Computed values

## CIn2S in P3m1, #156, biaxially strained by -1% in the (0001) plane
HSE06 results
calculated energy band gap: 0.5 eV

## GaInO3 in R-3, #148
HSE06@PBE results
calculated energy band gap: 3.3 eV
observed: GaInO3 (β-Ga2O3 type, C2/m): band gap 3.3 eV (approximate)